DFT results

compound & space group & case & theory & remark & a_iso(⁷³Ge) [MHz] & b(⁷³Ge) (hyperfine tensor with A∥ = a + 2b) [MHz] \\
\hline
zinc-blende SiGe & - & silicon–germanium divacancy (V_Si–V_Ge), an ordered alloy, charge -1, spin 1/2, about C1 symmetry, nucleus: Ge with 4 Si at 2.41 to 2.60 Å, 5.32 Å from the atom with the most spin & PBEsol on HSE06 geometries & the ground state is unsure; sensitive to the k-mesh; rough, as it's sensitive to the k-mesh; the isotropic part lacks core polarization & -15.1 & -1.48 \\
rutile GeO2 & P42/mnm & vacancy of Ge next to a vacancy of O, charge -1, spin 1/2, about Cs symmetry, nucleus: Ge with 6 O at 1.78 to 1.95 Å, 3.34 Å from the atom with the most spin, mean of 2 alike & PBEsol on HSE06 geometries & the isotropic part lacks core polarization & 2.33 & -0.04 \\